Simulation summary

compound; symmetry; case; functional; result
TaCo2Ru; P4/mmm; -; DFT (LDA); "mean density of states in a window of roughly ±0.4 eV centred on EF 1.040 states/eV per atom; excess enthalpy over a mechanical mixture of Pm-3m TaCo3 and Pm-3m TaRu3 15.12 meV per atom"
Mo6As5P; P-62m; -; SCAN+rVV10; "mean density of states in a window of roughly ±0.4 eV centred on EF 0.404 states/eV per atom; excess enthalpy over a mechanical mixture of P-6m2 MoP and P-6m2 MoAs 5.791 meV per atom"
Y6CN2O3; C2/m; -; BEEF-vdW; "mean density of states in a window of roughly ±0.4 eV centred on EF 0.211 states/eV per atom; excess enthalpy over a mechanical mixture of R-3m Y2NO and R-3m Y2CO -30.07 meV per atom"
SrLi; P4/mmm; -; DFT (LDA); mean density of states in a window of roughly ±0.4 eV centred on EF 0.946 states/eV per atom
TaNbN2; P-62m; -; MS2; mean density of states in a window of roughly ±0.4 eV centred on EF 0.076 states/eV per atom
La3Zn2; I4/mmm; -; DFT (PBEsol); mean density of states in a window of roughly ±0.4 eV centred on EF 1.023 states/eV per atom
Hf4Nb4NiPd3; I4mm; -; HISS; mean density of states in a window of roughly ±0.4 eV centred on EF 0.616 states/eV per atom
ZrTi3Co4Si4; I4mm; -; DFT (r2SCAN); "mean density of states in a window of roughly ±0.4 eV centred on EF 0.642 states/eV per atom; highest Γ-point phonon frequency of the simulation cell 446.1 1/cm; excess enthalpy over a mechanical mixture of P4/nmm ZrCoSi and P4/nmm TiCoSi 18.39 meV per atom"
Ca4SnAs7; Cm; -; DFT (PBEsol); "mean density of states in a window of roughly ±0.4 eV centred on EF 0.246 states/eV per atom; polycrystalline shear modulus in the Voigt-Reuss-Hill approximation 24.83 GPa; VRH Young's modulus 63.70 GPa; highest Γ-point phonon frequency of the simulation cell 239.3 1/cm; νH 0.283; polycrystalline longitudinal elastic wave velocity vl 4.066 km s⁻¹"
AlIn2Se2S2; C2/m; -; DFT (LDA); mean density of states in a window of roughly ±0.4 eV centred on EF 0.226 states/eV per atom
NiCuAg2; C2/m; -; DFT (r2SCAN); "mean density of states in a window of roughly ±0.4 eV centred on EF 0.593 states/eV per atom; spin polarisation of the electronic states near the Fermi level -46.42 %; highest Γ-point phonon frequency of the simulation cell 244.0 1/cm; largest single-site spin moment (m_max) 0.548 μ_B; excess enthalpy over a mechanical mixture of R-3m NiCu3 and R-3m NiAg3 106.4 meV per atom"
Ta2ZrN3; Ima2; on the lattice of Ta2NbN3; hybrid DFT (HSE06); mean density of states in a window of roughly ±0.4 eV centred on EF 0.181 states/eV per atom